DFT results

ScSbO4 in Cmmm, no. 65
functional: DFT-r2SCAN
calculated direct band gap: 2.35 eV
calculated band-gap energy (incl. SOC): 2.35 eV

K4UO2(PO4)2 in P4_2/nmc, no. 137
functional: DFT-r2SCAN
calculated direct band gap: 2.43 eV
calculated band-gap energy (incl. SOC): 2.28 eV